{"compound": "MgCuAs", "space_group": "P3m1, No. 156", "method": "hybrid DFT (HSE06)", "remark": "doubtful: it includes the strain energy of another functional's geometry", "E_form [eV per atom]": -0.4}
{"compound": "GeSSe", "space_group": "P21/c, No. 14", "method": "DFT (LDA)", "remark": "doubtful: it includes the strain energy of another functional's geometry", "E_form [eV per atom]": -0.3}